* Ni3PtAg5 (Imm2), ferromagnetic (100) sheets with alternating magnetization: PBEsol theoretical bandgap 0.00 eV